| Crystal | Space group | experiment | Functional | Result |
|---|---|---|---|---|
| ordered Rb$_{1.25}$Na$_{0.75}$Te | Pm | - | r²SCAN+rVV10 | mass per unit volume 3.67 g/cc; formation energy with respect to competing phases 16 meV/atom; cohesive energy 2.65 eV/atom |
| La$_{2}$RuI | R$\bar{3}$m | - | r²SCAN+rVV10 | mass per unit volume 6.78 g/cc; formation energy with respect to competing phases -8 meV/atom; cohesive energy 5.01 eV/atom; N(E$_{F}$) 0.52 per eV per atom |
| Hf3O | P63/mmc | - | DFT (r2SCAN) | mass per unit volume 13.28 g/cc; formation energy with respect to competing phases 144 meV/atom; cohesive energy 6.80 eV/atom; N(E$_{F}$) 0.74 per eV per atom |
| TiOF | Pmn2$_{1}$ | TiOF (rutile, P42/mnm): density 4.22 g/cm³ (X-ray density, X-ray cell) | DFT (r2SCAN) | mass per unit volume 3.96 g/cc; formation energy with respect to competing phases 34 meV/atom; cohesive energy 6.15 eV/atom |
| Zr3TlN | No. 221 | - | r²SCAN+rVV10 | mass per unit volume 8.98 g/cc; formation energy with respect to competing phases 120 meV/atom; cohesive energy 5.91 eV/atom; N(E$_{F}$) 0.83 per eV per atom |
| ordered Cs$_{0.75}$Na$_{0.25}$Ge | Cmcm | - | DFT (r2SCAN) | mass per unit volume 4.09 g/cc; formation energy with respect to competing phases -6 meV/atom; cohesive energy 2.63 eV/atom |
| Ti$_{3}$O$_{3}$N$_{2}$ | Cmcm | - | DFT (r2SCAN) | mass per unit volume 3.99 g/cc; cohesive energy 6.62 eV/atom |
| LaSnH | Cmcm | - | DFT (r2SCAN) | mass per unit volume 6.72 g/cc; formation energy with respect to competing phases -47 meV/atom; cohesive energy 3.99 eV/atom; N(E$_{F}$) 0.22 per eV per atom |